First-principles data

CeCr₃B₄O₁₂ (R32, no. 155) by r2SCAN+U => V_zz(Cr) 1.07 ×10²¹ V/m², Cr-site field-gradient asymmetry parameter 0.72, Cr NQCC (absolute value) 3.89 MHz, max. NQR freq. (Cr) 2.11 MHz
RbLi3(NO3)4 (R32) by r2SCAN => N–O nearest-neighbor distance 1.24 angstrom, Li–O nearest-neighbor distance 2.03 angstrom, Rb–O nearest-neighbor distance 2.71 angstrom